Calculated properties

Q: What does optB88-vdW give for the (101̄1) face of Ca₄Au₂Ge (R3̄m) (12.9 Å film)?
A: The mean density of states in a window of roughly ±0.2 eV centred on E_F is 0.414 states/eV per atom.

Task: estimate the SG4 result for Ti2NiAs (P21/m).
Answer: mean density of states in a window of roughly ±0.2 eV centred on E_F 0.858 states/eV per atom

Q: What does PBEsol give for Fe₂Pt₂Ni₃ (C2/m)?
A: The mean density of states in a window of roughly ±0.2 eV centred on E_F is 0.970 states/eV per atom, the spin polarization P close to the Fermi level is -57.05 % and the largest local spin magnetic moment μ_spin is 2.772 Bohr magnetons.

Q: What does r2SCAN+SOC give for the (110) face of ScHfIrCo (F4̄3m) (4.5 Å film)?
A: The mean density of states in a window of roughly ±0.2 eV centred on E_F is 0.832 states/eV per atom, the largest local spin magnetic moment μ_spin is 1.385 Bohr magnetons and the magnitude of the largest atomic orbital magnetic moment is 0.082 Bohr magnetons.

Q: What does r2SCAN give for the (110) face of L21 TiMn₂Ge (8.2 Å film) (remark: doubtful)?
A: The mean density of states in a window of roughly ±0.2 eV centred on E_F is 0.650 states/eV per atom, the spin polarization P close to the Fermi level is -12.40 % and the largest local spin magnetic moment μ_spin is 2.958 Bohr magnetons.

Q: What does HSE06 give for a (001) film of AuIn (about 13 Å thick, with Pd for the outermost In) (remark: doubtful)?
A: The mean density of states in a window of roughly ±0.2 eV centred on E_F is 0.228 states/eV per atom.

Q: What does PBEsol give for Ti₂NbGe₂ (P4/mbm)?
A: The mean density of states in a window of roughly ±0.2 eV centred on E_F is 0.490 states/eV per atom, the shear modulus (VRH average) is 98.39 GPa, the VRH-averaged elastic modulus E is 244.8 GPa, the elastic stiffness coefficient c11 is 306.7 GPa, the elastic stiffness coefficient c12 is 114.5 GPa and the elastic stiffness coefficient c13 is 97.12 GPa.

Q: What does r2SCAN-L give for Ba2PtCuZn6 (R-3m)?
A: The mean density of states in a window of roughly ±0.2 eV centred on E_F is 0.533 states/eV per atom.

Task: estimate the r2SCAN result for Co₂ZnSi (P4/mmm).
Answer: mean density of states in a window of roughly ±0.2 eV centred on E_F 0.523 states/eV per atom and mean carrier speed at the Fermi energy 2.946 10⁵ m/s

Task: estimate the PBEsol result for TiIn (Pmma).
Answer: mean density of states in a window of roughly ±0.2 eV centred on E_F 1.095 states/eV per atom

Task: estimate the MGGAC result for the (10-10) surface of HfZr2 (P6/mmm) (8.6 Å film).
Answer: mean density of states in a window of roughly ±0.2 eV centred on E_F 1.116 states/eV per atom

Q: What does r2SCAN+D4+SOC give for the (100) surface of Sr2Cu (I4/mcm) (11.4 Å film)?
A: The mean density of states in a window of roughly ±0.2 eV centred on E_F is 0.788 states/eV per atom.

Q: What does optPBE-vdW give for the (112̄0) face of SrRhZnIn (R3m) (8.8 Å film)?
A: The mean density of states in a window of roughly ±0.2 eV centred on E_F is 0.681 states/eV per atom.

Task: estimate the mBEEF result for ordered HfAs₀.₅P₀.₅ (R3m).
Answer: mean density of states in a window of roughly ±0.2 eV centred on E_F 0.134 states/eV per atom

Task: estimate the r2SCAN result for the (112̄0) face of Ba₂Ga₃Si (P6̄m2) (8.6 Å film).
Answer: mean density of states in a window of roughly ±0.2 eV centred on E_F 0.531 states/eV per atom

Task: estimate the r2SCAN result for the (110) face of Sc₄PdGa₃ (P4/mmm) (4.7 Å film).
Answer: mean density of states in a window of roughly ±0.2 eV centred on E_F 1.139 states/eV per atom

Q: What does PBEsol give for the (100) face of Ti₅InBi₂ (I4/mcm) (10.6 Å film)?
A: The mean density of states in a window of roughly ±0.2 eV centred on E_F is 1.154 states/eV per atom.

Q: What does HSE06 give for the (001) surface of Ti4CSb2 (I4/mmm) (14.0 Å film)?
A: The mean density of states in a window of roughly ±0.2 eV centred on E_F is 0.534 states/eV per atom.

Q: What does r2SCAN+SOC give for the (110) face of Sc₃AuAl₂ (P4/mmm) (7.2 Å film)?
A: The mean density of states in a window of roughly ±0.2 eV centred on E_F is 0.860 states/eV per atom.

Task: estimate the PBEsol result for the (100) face of Y₂GaSi₂ (Immm) (6.0 Å film).
Answer: mean density of states in a window of roughly ±0.2 eV centred on E_F 0.718 states/eV per atom

Q: What does HSE06 give for V₅Sb₄ (I4/m)?
A: The mean density of states in a window of roughly ±0.2 eV centred on E_F is 0.449 states/eV per atom.

Q: What does optB88-vdW give for the (11-20) surface of YAuSi (P63mc) (8.5 Å film) (remark: doubtful)?
A: The mean density of states in a window of roughly ±0.2 eV centred on E_F is 0.296 states/eV per atom.

Task: estimate the r2SCAN result for the (001) face of Ir₂Rh (Immm) (12.1 Å film).
Answer: mean density of states in a window of roughly ±0.2 eV centred on E_F 1.309 states/eV per atom

Q: What does HSE06 give for the (100) face of CrPd₄Au₄ (I4/mmm) (8.4 Å film) (remark: not the ground state)?
A: The mean density of states in a window of roughly ±0.2 eV centred on E_F is 0.304 states/eV per atom, the spin polarization P close to the Fermi level is 0.84 % and the largest local spin magnetic moment μ_spin is 3.649 Bohr magnetons.